Compound & Space group & Functional & Bulk modulus B [GPa] \\
\hline
TcMn₆Os & Amm2 & DFT-r2SCAN & 129 \\
LiCuVO₄ & Imma & r2SCAN+U & 103 \\
CsIn₄Bi₃ & P3̄m1 & r2SCAN+rVV10 & 27 \\
AuZn₂In & Pmmn & r2SCAN+rVV10 & 88 \\
ThNi₂Rh₃ & P6/mmm & DFT-r2SCAN & 202 \\
Fe₃MoO₆ & Cm & r2SCAN+U & 159 \\
HfNb₂S & P4/nmm & DFT-r2SCAN & 87 \\
BiNbO₄ & P3 & DFT-r2SCAN & 16 \\
Co2FeNb3Te6 & P31m & r2SCAN+rVV10 & 47 \\
Li2Mn2GeO5 & Cmc21 & DFT-r2SCAN & 79 \\
Co₇NiPt₂ & P4/mmm & DFT-r2SCAN & 210 \\
WRe3C2 & P3m1 & DFT-r2SCAN & 400 \\